Computed values

formula  symmetry  system  functional  remark  result  observed
In2Ga2S3Se  P3m1  neutral Ga vacancy (site 2 of 2), 32-atom cell  DFT (LDA)  doubtful: the moment doesn't fit the electron count, so bands are partly filled on this k-mesh  total spin moment per cell 0.555 μ_B; highest spin moment of any atom 0.082 μ_B  -
trigonal Cd2SSe  No. 156  (11-20) surface, d_slab = 10.5 Å  LAK  -  calculated lowest direct band-gap energy E_dir 2.215 eV  -
rutile VO2  P42/mnm  (100) surface, 6.8 Å film  vdW-DF2  doubtful: it includes the strain energy of another functional's geometry  γ_surf 0.8 J m-2  -
Cd6Te5Se  P31m  -  Stillinger-Weber (force field)  -  arithmetic mean of the Voigt and Reuss shear moduli 21.39 GPa; VRH Young's modulus 55.26 GPa; single-crystal elastic constant C11 74.21 GPa; single-crystal elastic constant C12 31.10 GPa; single-crystal elastic constant C13 27.53 GPa; single-crystal elastic constant C33 77.73 GPa  -
wurtzite AlN  P63mc  (10-10) surface, 13.6 Å film  DFT-PBEsol  doubtful: it includes the strain energy of another functional's geometry  γ_surf 2.3 J m-2  -
trigonal Cd2AsCl  No. 156  (11-20) surface, d_slab = 8.9 Å  DFT-PBEsol  -  average nearest-neighbor distance 2.554 Å; film thickness (nucleus to nucleus) 7.784 Å; shortest interatomic distance 2.505 Å  -
orthorhombic Ni2CoFe3  No. 47  (1 1 0) surface, d_slab = 6.2 Å  DFT-PBE  -  γ_surf 2.1 J m-2  -
ZrS  P4/nmm  (001) surface, 21.4 Å film  DFT-PBEsol  -  electron work function 3.5 eV  -
orthorhombic TiHfSi  No. 63  (0 0 1) surface, d_slab = 10.7 Å  DFT-PBEsol  -  average nearest-neighbor distance 2.640 Å; film thickness (nucleus to nucleus) 8.494 Å; shortest interatomic distance 2.585 Å  -
cubic AlMn3Ni4  No. 229  -  DFT-PBEsol  -  heat of formation -0.1 eV per atom  -
PdSn  Pnma  (100) surface, 9.3 Å film  DFT-PBE  -  calculated band gap 0.0 eV  bulk PdSn (B31, Pnma): band gap = 0 eV (a metal, no gap)
wurtzite zinc sulfide  -  -  DFT-PBEsol  -  heat of formation -0.8 eV per atom  ZnS (β, F-43m): formation enthalpy = -203 kJ/mol, or -1.05 eV/atom
triclinic GaInPAs  No. 1  neutral arsenic-on-indium antisite defect (AsIn) (next to 3 As and 1 P), 24-atom cell, chemical potentials of the pure elements  DFT-PBEsol  doubtful: it includes the strain energy of another functional's geometry  formation energy E_f 1.5 eV  -
hexagonal CuRu3  No. 187  -  PET-OMAD-S (machine-learned potential)  -  arithmetic mean of the Voigt and Reuss shear moduli 128.1 GPa; VRH Young's modulus 329.5 GPa; single-crystal elastic constant C11 466.1 GPa; single-crystal elastic constant C12 168.8 GPa; single-crystal elastic constant C13 154.0 GPa; single-crystal elastic constant C33 431.1 GPa  -
SnO  Pmn21  sheet, 2 layers  r2SCAN+rVV10  -  IP 5.5 eV  SnO (P4/nmm): ionisation energy = 4.65 eV (film, p-type, measured in air, photoelectron spectroscopy in air)
orthorhombic Ga2Li2Te3Se  No. 42  -  PET-OMat-S (machine-learned potential)  -  vt (polycrystal) 1.846 km s⁻¹; elastic Debye temperature θD 200.4 K  -